Computed values

Calculations on SrRhCuH6 in P312 with r²SCAN yield a shortest Rh–H distance of 1.67 angstrom, a shortest Cu–H distance of 1.79 angstrom and a shortest Sr–H distance of 2.39 angstrom.
Calculations on MgPuF5 in C2/c with r²SCAN+U yield a shortest Mg–F distance of 1.94 angstrom and a shortest Pu–F distance of 2.23 angstrom.